Simulation summary

Compound  System  Method  Intrinsic atomic orbital (IAO) charge of the Sc atom [e]  Malonate group charge from IAO analysis [e]  Average H2O ligand charge (IAO) [e]  Partial charge on the hydroxide ligand from intrinsic atomic orbital analysis [e]  Partial charge on the most positive H atom from intrinsic atomic orbital analysis [e]
[Sc(C3H2O4)(OH)(H2O)4](aq)  pentagonal bipyramidal, singlet, ligand bound by 2 carboxyl O; ligand, in any protonation state: malonate  ωB97M-V/SMD//B3LYP-D4 with no outer waters  1.36  -1.43  0.15  -0.52  0.435